DFT results

optB88-vdW//rev-vdW-DF2 gives the surface reaction CH3CH2OH_ads → CH3CHOH_ads + H_ads on Rh(111) with 3.0 × 10¹⁴ cm⁻² of preadsorbed PF3 (1.01 nm² surface supercell) (remark: not checked against measurements) a reaction energy (each species adsorbed separately) of -0.08 eV. optB88-vdW//rev-vdW-DF2 predicts that CH3CH2OH* → CH3CH2O* + H* on Ir(111) at a MeCp precoverage of 1.9 nm⁻² (1.61 nm² surface supercell) (remark: not checked against measurements) has a reaction energy (each species adsorbed separately) of 0.09 eV. r2SCAN+rVV10//rev-vdW-DF2 gives the reaction HfHCp(NH)Cl* → HfHCp(NH)* + Cl* on Hf/N-terminated HfN(100) (remark: this method puts whole depositions too far uphill) a reaction energy (each species adsorbed separately) of -0.04 eV. r2SCAN+rVV10 gives the reaction O-W(NtBu)2(NMe2)* + H → O-W(NtBu)2(NMeCH2)* + H2 (hydrogen abstraction by a radical; following O-H* + W(NtBu)2(NMe2)2 → O-W(NtBu)2(NMe2)* + HNMe2; the grafted W is bonded to one O of the surface) on hydroxylated α-cristobalite SiO2(101) (single silanols, 4.9 OH/nm²) (1.63 nm² surface cell) (remark: not checked against measurements) a reaction energy (from the separated reactants to the separated products) of -0.66 eV, a reaction energy (from the separated reactants to the adsorbed products, before desorption) of -0.70 eV and a desorption energy of the gaseous product of 0.05 eV.